Computed values

| crystal | symmetry | functional | result | experiment |
|---|---|---|---|---|
| HfZrNi2Pd2In2 | P-4m2, #115 | DFT (r2SCAN) | states at Fermi level with spin-orbit coupling 0.67 per eV per atom | - |
| Y2Au3Ga2 | C2/m, #12 | DFT (r2SCAN) | formation energy -0.76 eV/atom | - |
| Cr3B4 | Immm, #71 | DFT (r2SCAN) | formation energy -0.38 eV/atom | formation enthalpy -281.2 kJ/mol (orthorhombic, 298 K) |
| Li2PdI6 | P-31m, #162 | r²SCAN+rVV10 | nearest neighbours (Pd–I) 2.71 Å; nearest neighbours (Li–I) 2.90 Å | - |